Simulation summary

compound  space group  system  method  result
C10H8N2  P2_1/c, no. 14  +3% uniaxial strain along [001], other dimensions held  rVV10  theoretical band gap 3.0 eV
carbon dioxide (CO2)  Pbcn, no. 60  -  LDA  mean electron effective mass 0.77 electron masses